Simulation summary

DFT (PBE) predicts that gallium-site silicon (site 2 of 2) in GaAl₂N₃ (space group Cm) (substitution level 1/6) has a substitution energy of 0.80 eV.